Calculated properties

CsCl-type TiTc(110) grown on cubic InAs(110) / r2SCAN+rVV10 (remark: this method failed a lab check: work of separation) / work of separation per unit area: 2.57 J/m2
tetragonal CsAgO(110) grown on tetragonal SnO2(100) / r2SCAN+rVV10 / work of separation per unit area: 0.484 J/m2 / closest atomic contact across the interface: 3.09 Å / interface dipole (ID): -3.04 eV
3C-Ag(110) grown on hexagonal MnSb(10-10) / r2SCAN+rVV10 / work of separation per unit area: 1.57 J/m2 / closest atomic contact across the interface: 2.75 Å / contact potential difference V_CPD: -0.421 eV
tetragonal Fe2B(001) grown on t-ZrO2(001) / r2SCAN+rVV10 (remark: this method failed a lab check: work of separation) / work of separation per unit area: 1.46 J/m2
P42/mnm GeO2(100) on Fm-3m RbI(110) / r2SCAN+rVV10 / work of separation per unit area: 0.356 J/m2 / closest atomic contact across the interface: 2.86 Å / interface dipole (ID): 1.55 eV
orthorhombic CaNb2O4(100) grown on cubic Ge(100) / r2SCAN+rVV10 / work of separation per unit area: 1.21 J/m2 / closest atomic contact across the interface: 2.71 Å / interface dipole (ID): -0.749 eV
Cmcm YSi(001) on I4/mmm Sr2ZnN2(001), fit 2 / r2SCAN+rVV10 (remark: this method failed a lab check: work of separation) / work of separation per unit area: 0.950 J/m2
orthorhombic Sr2SnS4(100) grown on cubic TiNiSn(110) / r2SCAN+rVV10 / work of separation per unit area: 1.79 J/m2 / closest atomic contact across the interface: 2.17 Å / interface dipole (ID): -1.42 eV
rhombohedral GeSb2Te4(0001) grown on cubic Rb2Se(111) / r2SCAN+rVV10 / work of separation per unit area: 0.211 J/m2 / closest atomic contact across the interface: 3.56 Å / interface dipole (ID): 1.24 eV
Fm-3m Pd(100) on Fm-3m YP(100) / r2SCAN+rVV10 / work of separation per unit area: 3.18 J/m2 / closest atomic contact across the interface: 2.60 Å / contact potential difference V_CPD: 1.10 eV
tetragonal ScVO4(100) grown on trigonal InSiTe3(0001) / r2SCAN+rVV10 / work of separation per unit area: 0.262 J/m2 / closest atomic contact across the interface: 3.26 Å / interface dipole (ID): -0.0300 eV
face-centered cubic Rh(110) grown on B2 NdCd(110) / r2SCAN+rVV10 / work of separation per unit area: 4.12 J/m2 / closest atomic contact across the interface: 2.72 Å / contact potential difference V_CPD: 0.936 eV